Compound; Symmetry; System; Theory; Result
boron trioxide (B₂O₃); C2, No. 5; gap: HSE06, wavelength: 200, thickness: 500; r2SCAN+rVV10; calculated Kane energy at the minimum direct band gap 0.07 eV
Rb₃(NO₂)Br₂; P1, No. 1; gap: HSE06, wavelength: 589, thickness: 500; r2SCAN+rVV10; calculated Kane energy at the minimum direct band gap 0.02 eV
silver titanate (Ag₂TiO₃); C2/m, No. 12; -; r2SCAN meta-GGA; calculated Kane energy at the minimum direct band gap 0.00 eV
K4ZnP2; R-3m; -; r2SCAN+rVV10; calculated Kane energy at the minimum direct band gap 0.00 eV
GaTeCl; Pmn21; -; r2SCAN+D4; calculated Kane energy at the minimum direct band gap 0.85 eV
SrNb₂WSe₆; P6̄, No. 174; -; r2SCAN+rVV10; "calculated Kane energy at the minimum direct band gap 2.77 eV; calculated offset of the absorption edge above Eg 0.18 eV"
KNaB10C2; I4mm; gap: G0W0, wavelength: 1550, thickness: 500; r2SCAN meta-GGA; calculated Kane energy at the minimum direct band gap 0.00 eV
double perovskite LiSr₂ReO₆; I4/m, No. 87; -; r2SCAN meta-GGA; calculated Kane energy at the minimum direct band gap 0.00 eV
TiNbSbO₆; Cc, No. 9; -; r2SCAN meta-GGA; calculated Kane energy at the minimum direct band gap 0.00 eV
RbBr₂Cl; Pmc2₁, No. 26; -; r2SCAN+rVV10; calculated Kane energy at the minimum direct band gap 0.00 eV
BaAlGeF; P3m1, No. 156; -; r2SCAN+rVV10; calculated Kane energy at the minimum direct band gap 0.15 eV
NaSn2Br5; P21/m; -; r2SCAN+rVV10; calculated Kane energy at the minimum direct band gap 0.00 eV
Rb₂CuAlSb₂; Pmmn, No. 59; -; r2SCAN+rVV10; calculated Kane energy at the minimum direct band gap 1.60 eV
K₄SeS; P4/mmm, No. 123; gap: G0W0, wavelength: 589, thickness: 500; r2SCAN meta-GGA; calculated Kane energy at the minimum direct band gap 0.20 eV
As₈O₁₁; P1, No. 1; -; r2SCAN meta-GGA; calculated Kane energy at the minimum direct band gap 0.09 eV
InSn₂Cl₅; I4/mcm, No. 140; -; r2SCAN+rVV10; calculated Kane energy at the minimum direct band gap 0.00 eV